formula & space group & system & method & remark & atomic volume [Å3/atom] \\
\hline
BaAu2BP & I4mm & - & vdW-DF & doubtful: it relaxed to a cell whose proportions differ from the given one's by over 8% & 23.9 \\
Ti$_{2}$Ta$_{4}$CN$_{5}$ & P3m1 & - & DFT-PBEsol & - & 10.4 \\
PtSe & R3m & (0001) plane strained biaxially by +3% & PET-OMAD-S (machine-learned potential) & - & 19.3 \\
ZrTiO$_{4}$ (zirconium titanate) & C2 & (001) plane strained biaxially by -1.5% & DFT-PBEsol & - & 12.7 \\